crystal, case, method, remark, overall reaction energy per removed atom [eV]
α-AlF3(01-12) (CN = 5 site), "reaction Al* + 3 F* + 2 HNMe2(g) → Al vacancy + AlF(NMe2)2(g) + 2 HF(g) at a top Al atom (originally bonded to 5 F), 1.92 nm² cell", RPBE//r2SCAN+rVV10, r2SCAN+rVV10 missed its lab check on which materials etch, 5.34